Computed values

## HfZrTi2O8 in C222, -1.6% uniaxial strain along [001]
PBE results
remark: doubtful
me*: 0.76 mₑ